{"formula": "Ta3Fe8Al", "sg": "P3m1", "xc": "DFT-r2SCAN", "modulus of rigidity (G) [GPa]": 97, "E [GPa]": 247}
{"formula": "YSbSe3", "sg": "Pnma", "xc": "DFT-r2SCAN", "r2SCAN high-frequency relative permittivity": 11.64}
{"formula": "Hf15SnO32", "sg": "P1", "xc": "DFT-r2SCAN", "modulus of rigidity (G) [GPa]": 98, "E [GPa]": 254}
{"formula": "Rb2Ba6Sb5HO", "sg": "I4/mcm", "xc": "r2SCAN+rVV10", "total magnetic moment per atom [μB per atom]": 0.00}
{"formula": "AgHgPO4", "sg": "Fdd2", "xc": "DFT-r2SCAN", "V/N [Å³ per atom]": 13.7}
{"formula": "Sc3Al", "sg": "P63/mmc", "xc": "DFT-r2SCAN", "total magnetic moment per atom [μB per atom]": 0.41}
{"formula": "perovskite-type CeRh3B (111)", "xc": "r2SCAN+rVV10", "work function Φ [eV]": 4.25}
{"formula": "Ca8Nb7SbO24(O2)4", "sg": "P1", "xc": "G0W0 with spin-orbit coupling", "theoretical bandgap energy [eV]": 5.36}